DFT results

Compound; Symmetry; Method; Calculated band gap [eV]
La2Ti2SiO9; C2/m; HSE06; 4.2
Cu3Ni3Te8 (copper nickel telluride); No. 166; HSE06; 0.0
Tl2NiGeO6; C2/m; HSE06; 1.5
KCaInCl6; P-31c; HSE06; 5.4